Computed values

When Sc6BSe5 (C2/m) is calculated with HLE17, the density of states within about 0.4 eV of the Fermi level is 0.530 states/eV per atom. When the (10-10) facet of Ag5Au (P-62m) (8.6 Å slab) is calculated with GAM (remark: doubtful), the work function is 4.05 eV. When the In_Mn defect in lanthanum cobalt manganite (R-3) (substituted fraction x = 1/4) is calculated with r2SCAN, the lattice constant a is 5.571 Å, the lattice constant c is 13.39 Å, the mean distance from the doped site to its 6 nearest neighbours is 2.112 Å and the change in volume per atom is 3.445 %. When the (11-20) surface of Li4SrBi2 (R-3m) (9.5 Å film) is calculated with HSE12+SOC, the calculated band gap is 0.89 eV. When CuAuNi2N (P4/mmm) is calculated with AM05, the calculated band gap is 0.00 eV. When NiK2Cl5 (I4mm) is calculated with optPBE-vdW, the formation energy is -1.47 eV/atom. We ran r2SCAN on the Ga_Si defect in a sheet of silicon disulfide (with 6.25% gallium) and found that its largest spin moment on one atom is 0.066 μB. When the O_i^{0} defect in WAl3Sc3O12 (R3) (38 atoms per supercell, pure elements as reference) is calculated with PBEsol, the formation energy is 2.37 eV. When BiIn2Pd8 (P4/mmm) is calculated with HSE06, the density of states within about 0.4 eV of the Fermi level is 0.224 states/eV per atom. When Al5NiPt2CuCo (Amm2) is calculated with LDA (remark: doubtful: it includes the strain energy of another functional's geometry), the formation energy is -0.69 eV/atom. We ran HSE03 on the (010) facet of ZnCd4S3Se2 (Cm) (8.2 Å slab) and found that its calculated band gap is 2.41 eV. When the (010) facet of MoWGeSi3 (Cmcm) (11.9 Å slab) is calculated with HISS, the work function is 4.66 eV. We ran LDA on the Sb_S defect (site 6 of 8) in VWTa2S8 (P3m1) (substituted fraction x = 1/24) and found that its density of states within about 0.4 eV of the Fermi level is 0.667 states/eV per atom, its spin polarisation near the Fermi level is -0.73 %, its net spin moment of the cell is 0.815 μB and its largest spin moment on one atom is 0.243 μB. We ran PET-MAD-S 1.6 (machine-learned potential) on Tl substituting for Ga (5-fold site) in Ba2CuGa3Al4 (C222) (1 in 9) and found that its substitution energy is 0.61 eV. We ran HSE06@PBE on a two-dimensional crystal of stibnite antimony trisulfide (2 ML) and found that its calculated band gap is 1.94 eV. Experimentally, bulk Sb2S3 (Pnma) has a band gap of 1.7 eV (0 K). We ran r2SCAN+SOC on the Mg_Ti defect in CuNi2Ti (Pmmn) (substituted fraction x = 1/8) and found that its density of states within about 0.4 eV of the Fermi level is 0.553 states/eV per atom. When a sheet of GeP (R-3m) (4 layers) is calculated with r2SCAN+D3(BJ), the cleavage energy is 0.33 J/m2. When SnCu3 (P63/mmc) is calculated with LDA, the density of states within about 0.2 eV of the Fermi level is 0.256 states/eV per atom. When the P_Po defect in LiNaPo (P4/nmm) (substituted fraction x = 1/8) is calculated with TASK, the calculated widest gap near the Fermi level is 3.518 eV and the calculated gap between filled and empty levels is 0.000 eV. We ran r2SCAN on a neutral Pd vacancy (site 1 of 4) in Nb2Pd9Bi (P4/mmm) (24-atom cell) and found that its density of states within about 0.4 eV of the Fermi level is 0.619 states/eV per atom. We ran r2SCAN on the (001) facet of NiMnGe (Pnma) (14.0 Å slab) and found that its net magnetic moment is 1.19 μB/atom. When Al3NiPt2Zr3 (P-62m) is calculated with MACE-MPA-0 (machine-learned potential), the shear modulus (Hill average) is 46.60 GPa, the Young's modulus (Hill average) is 125.9 GPa, the elastic constant C11 is 202.4 GPa, the elastic constant C12 is 92.43 GPa, the elastic constant C13 is 130.5 GPa and the elastic constant C33 is 153.9 GPa. When Lu substituting for Mn in AlB2-type MnB2 (P6/mmm) (1 in 8) is calculated with r2SCAN, the lattice constant a is 3.032 Å, the lattice constant c is 3.169 Å, the mean distance from the doped site to its 12 nearest neighbours is 2.426 Å and the change in volume per atom is 6.683 %. We ran r2SCAN on the In_Ag^{0} defect (6-fold site) in In3Ag8Sr3 (C2/m) (28 atoms per supercell, pure elements as reference) and found that its formation energy is -0.38 eV. When PdNiPtSi2 (Pmc21) is calculated with r2SCAN, the volume is 13.2 Å³/atom. We ran r2SCAN+rVV10 on a sheet of Fe2Ga2S5 (P-3m1) (1 layer) (remark: not the ground state) and found that its mean distance to the nearest neighbour is 2.321 Å, its height between the outermost atoms is 11.88 Å and its lattice constant a is 3.621 Å. When ordered NbW0.5Mo0.5 (P4/mmm) is calculated with HSE06, the calculated band gap is 0.00 eV. When the (100) facet of Ni2MgSi2 (I4/mmm) (7.6 Å slab) is calculated with r2SCAN, the density of states within about 0.2 eV of the Fermi level is 0.480 states/eV per atom. We ran r2SCAN on V5B2C (I4/mcm) and found that its density of states within about 0.4 eV of the Fermi level is 0.454 states/eV per atom. We ran BLYP on Ba2ZnBi2 (Ibam) (remark: doubtful: it includes the strain energy of another functional's geometry) and found that its formation energy is -0.80 eV/atom. When Mg4SiGeO8 (P3m1) is calculated with PBEsol, the bulk modulus is 115 GPa. When Ge5Si (P21) is calculated with PBEsol, the lowest optical phonon at the zone centre (negative if imaginary) is 52.55 cm⁻¹.